Simulation summary

1. reaction CO* → C* + O* on Al-terminated γ-TiAl(110): RPBE//rev-vdW-DF2 (remark: not checked against measurements) ΔE of reaction with adsorbates at infinite separation -1.67 eV
2. step in which adsorbed CH2C(O)O and adsorbed O react to give adsorbed CHC(O)O and adsorbed OH on Ir(111): optB88-vdW//rev-vdW-DF2 (remark: not checked against measurements) ΔE of reaction with adsorbates at infinite separation 0.41 eV
3. CCN(ads) → CN(ads) + C(ads) on mixed-terminated (Ni/Si) NiSi(111): optB88-vdW//rev-vdW-DF2 (remark: not checked against measurements; the surface itself rearranges) ΔE of reaction with adsorbates at infinite separation 0.68 eV
4. H-capped silicon (100)-(2×1) surface, one H on each atom of the dimers, reaction Si-H* + Mo(NMe2)4 → Si-NMe2* + MoH(NMe2)3 (Mo(NMe2)4 = tetrakis(dimethylamido)molybdenum), in-plane cell area 1.18 nm²: rev-vdW-DF2//r2SCAN+rVV10 (remark: not checked against measurements) reaction energy to the fully separated products, referenced to the separated reactants 0.36 eV
5. reaction Ni(tmeda)Cl2* → Ni(CH3N(CH3)CH2CHN(CH3)CH3)Cl2* + H* on Al/Ni-terminated NiAl(110), tmeda: tetramethylethylenediamine: rev-vdW-DF2 (remark: this method puts whole depositions too far uphill) ΔE of reaction with adsorbates at infinite separation -0.48 eV
6. clean TiN(100), reaction RuCp2 → C10H9Ru* + H* (by C-H scission, with the H going to the surface's N; RuCp2 = bis(cyclopentadienyl)ruthenium), in-plane cell area 1.16 nm²: RPBE//r2SCAN+rVV10 (remark: not checked against measurements) reaction energy from the separated reactants to the adsorbed products 1.44 eV
7. bare W(110), reaction Hf(NEtMe)4 → C12H31HfN4* + H* (by C-H scission; Hf(NEtMe)4 = tetrakis(ethylmethylamido)hafnium) at a full inhibitor layer of butanethiol (bound by BuSH → C4H9* + S* + ½ H2; 2.7 per nm²), 1.48 nm² cell: rev-vdW-DF2//r2SCAN+rVV10 (remark: not checked against measurements; a product has no bond to the surface, and might desorb; the inhibitors move aside, over an unknown barrier) reaction energy from the separated reactants to the adsorbed products -0.18 eV
8. model SiOCH: methylated a-SiO2, 2.8 Si-CH3 nm⁻², 1.4 OH nm⁻², reaction [C2H3O2]* + Ru(acac)3 → acac* + [C2H3O2]Ru(acac)2 (Ru(acac)3 = tris(acetylacetonato)ruthenium) at a full inhibitor layer of acetic acid (bound by AcOH + OH* → C2H3O2* + H2O; 0.7 per nm²), in-plane cell area 1.45 nm²: optB88-vdW//r2SCAN+rVV10 (remark: not checked against measurements; one patch of a glass that a learned potential made; the by-product is still bonded; the slab may have a lower form) E(intermediate with bound byproduct) − E(separated reactants) 0.11 eV
9. reaction Mo(N(CH3)2)2* + H* → Mo(N(CH3)2)* + HN(CH3)2* on Mo(321): optB88-vdW//rev-vdW-DF2 (remark: this method puts whole depositions too far uphill) ΔE of reaction with adsorbates at infinite separation 0.78 eV
10. elementary step Al(C2H5)2Cl* → Al(C2H5)Cl* + C2H5* on Al3Sc(111) with mixed Al/Sc termination: rev-vdW-DF2 (remark: this method puts whole depositions too far uphill) ΔE of reaction with adsorbates at infinite separation -0.10 eV
11. cleavage of adsorbed CH3CH2CH2CH into adsorbed CH3CH2CH2C and one H adatom on the Si-terminated (021) face of TiSi2 in the C49 structure (lattice constants ordered a < c < b): RPBE//rev-vdW-DF2 (remark: not checked against measurements) ΔE of reaction with adsorbates at infinite separation -0.23 eV
12. Al(N(CH3)2)3* → Al(N(CH3)2)2* + N(CH3)2* on the Al/Ir-terminated IrAl(110) surface: r2SCAN+rVV10//rev-vdW-DF2 (remark: this method puts whole depositions too far uphill) ΔE of reaction with adsorbates at infinite separation -0.28 eV
13. breakup of surface-bound I2 into 2 adsorbed I on NbSi2(10-12) terminated by Si: RPBE//rev-vdW-DF2 (remark: not checked against measurements) ΔE of reaction with adsorbates at infinite separation -2.22 eV
14. H-capped germanium (100)-(2×1) surface, one H on each atom of the dimers, reaction Ge-H* + Ge2H6 → Ge-GeH2(GeH3)* + H2, in-plane cell area 1.28 nm²: rev-vdW-DF2//r2SCAN+rVV10 (remark: not checked against measurements) reaction energy from the separated reactants to the adsorbed products -0.68 eV, reaction energy to the fully separated products, referenced to the separated reactants -0.65 eV, by-product desorption energy 0.03 eV
15. clean Cu(111), reaction MoO2Cl2 → MoO2Cl* + Cl*, in-plane cell area 0.88 nm²: optB88-vdW//r2SCAN+rVV10 (remark: not checked against measurements) reaction energy to the adsorbed products relative to the separated reactants (annealed surface) -1.27 eV
16. loss of one I atom from adsorbed SiClI to the surface, forming SiCl* and I*, on Si-terminated MoSi2(112) in the tetragonal phase: r2SCAN+rVV10//rev-vdW-DF2 (remark: not checked against measurements; the surface itself rearranges) ΔE of reaction with adsorbates at infinite separation -0.33 eV
17. surface reaction SiFCH3* → SiCH3* + F* on the Si-terminated IrSi(011) surface (axes b < a < c): rev-vdW-DF2 (remark: not checked against measurements) ΔE of reaction with adsorbates at infinite separation 0.04 eV
18. SiH* dissociation into H* and Si* on F-covered Ru(0001) (11.8 F atoms nm⁻²), slab cell with a surface area of 1.02 nm²: r2SCAN+rVV10//rev-vdW-DF2 (remark: not checked against measurements; an adsorbed state may be short-lived) ΔE of reaction with adsorbates at infinite separation 0.68 eV
19. Al(CH3)3Cl* fragmentation step giving Al(CH3)2Cl* + CH3* on an Rh(111) slab: optB88-vdW//rev-vdW-DF2 (remark: this method puts whole depositions too far uphill; a pose with a barely broken bond is lower) ΔE of reaction with adsorbates at infinite separation -1.04 eV
20. bare Pt(111), reaction [C6H15O3Si]* + Hf(NMe2)4 → NMe2* + [C6H15O3Si]Hf(NMe2)3* (Hf(NMe2)4 = tetrakis(dimethylamido)hafnium) at a full inhibitor layer of trimethoxy(propyl)silane (bound by Si(nPr)(OMe)3 → SiC6H15O3* + ½ H2; 1.8 per nm²), 1.67 nm² cell: optB88-vdW//r2SCAN+rVV10 (remark: not checked against measurements) reaction energy from the separated reactants to the adsorbed products -0.38 eV
21. β-Si3N4(0001) with 6.0 NH2 and 6.0 NH per nm², reaction N-H* + HfCl4 → N-HfCl3* + HCl (first ligand exchange), 1.50 nm² cell: ωB97M-V//r2SCAN+rVV10 (remark: not checked against measurements) reaction energy with both reactants and products at infinite separation -0.42 eV, reaction energy at the most stable site found, from separated reactants to separated products -0.94 eV, energy change from separated reactants to products still adsorbed on the surface -0.82 eV, product desorption energy 0.40 eV
22. H-covered Si(001)-2×1, with one Sn atom as the first atom's partner in its dimer, reaction H* + H* → H2(g) (recombinative desorption) at neighbouring atoms of two dimers in one row (Si-H and Si-H), 2.36 nm² cell: r2SCAN+rVV10 (remark: not checked against measurements) reaction energy to the separated products 2.32 eV, energy of reaction to the adsorbed products (desorption not included) 2.27 eV, product desorption energy 0.04 eV
23. the reaction NH3* → NH2* + H* on Si-terminated ZrSi2(021) (axes c < a < b): r2SCAN+rVV10//rev-vdW-DF2 (remark: not checked against measurements) ΔE of reaction with adsorbates at infinite separation -1.24 eV
24. bare monoclinic HfO2(-111), etch step NF3(g) → F (on 1 Hf) + NF2 (on 1 Hf) (NF3 breaking its N-F bond), 1.31 nm² cell: RPBE//r2SCAN+rVV10 (remark: not checked against measurements; its electronic state is in doubt) product energy with respect to the separated reactants 0.02 eV
25. elementary step SiCl3N(CH3)2* → SiCl2N(CH3)2* + Cl* on the Si-terminated (210) surface of TiSi (cell with b < c < a): RPBE//rev-vdW-DF2 (remark: not checked against measurements) ΔE of reaction with adsorbates at infinite separation -1.00 eV
26. clean MgO(100) surface, etch step *OH + *OH → *O + H2O(g) (H2O forming from OH and a neighbouring OH; once the site has reacted with 2 HBr), A_cell = 1.41 nm²: r2SCAN+rVV10 (remark: not checked against measurements; the initial surface may have a lower form) reaction energy to separated products 1.99 eV, reaction energy (to the adsorbed products, before desorption) 0.77 eV
27. Ti(CH2)Cl3* → TiCl3* + CH2* on Al-terminated Al3Ti(110): rev-vdW-DF2 (remark: this method puts whole depositions too far uphill) ΔE of reaction with adsorbates at infinite separation 0.08 eV
28. decomposition of adsorbed Al(acac)Cl into adsorbed AlCl and adsorbed acetylacetonate on CoAl(110) with Al/Co termination, acac: acetylacetonate: RPBE//rev-vdW-DF2 (remark: this method puts whole depositions too far uphill; the program warned about an electronic state) ΔE of reaction with adsorbates at infinite separation 0.42 eV
29. decomposition of surface-bound CH2N to surface-bound HCN and hydrogen adatom on Co(0001): RPBE//rev-vdW-DF2 (remark: not checked against measurements) ΔE of reaction with adsorbates at infinite separation -0.08 eV
30. loss of chlorine from SiCl3N(C(CH3)(NCH3))(CH3)* to form SiCl2N(C(CH3)(NCH3))(CH3)* and Cl* on the Si-terminated (111) facet of NiSi2: RPBE//rev-vdW-DF2 (remark: not checked against measurements; a lower, chelated state may have been missed) ΔE of reaction with adsorbates at infinite separation -1.11 eV
31. surface reaction TaF5(a) → TaF4(a) + F(a) on the N termination of ε-TaN(10-11): optB88-vdW//rev-vdW-DF2 (remark: this method puts whole depositions too far uphill) ΔE of reaction with adsorbates at infinite separation -1.05 eV
32. the reaction MoCp2* → Mo(Cp)* + (Cp)* on Mo/N-terminated β-Mo2N(001): r2SCAN+rVV10//rev-vdW-DF2 (remark: this method puts whole depositions too far uphill) ΔE of reaction with adsorbates at infinite separation 0.07 eV